crystal  symmetry  theory  result
orthorhombic BaZnF4  Cmc21, No. 36  r²SCAN, for one domain at 0 K  absolute value of the piezoelectric charge constant d_33 along the c axis 12.5 pC/N
orthorhombic Zr3Se4  Cmmm, No. 65  DFT (r2SCAN)  volumetric mass density 6.24 g cm⁻³; energy relative to competing phases 89 meV/atom; cohesive energy per atom 5.37 eV per atom; total density of states (TDOS) at E_F 0.57 per eV per atom
monoclinic KPO3  P21/c, No. 14  DFT (r2SCAN)  ε_∞ (r2SCAN) 2.29
orthorhombic NaLi3I4  Pmn21, No. 31  DFT (r2SCAN)  total magnetic moment per atom 0.0 μ_B/atom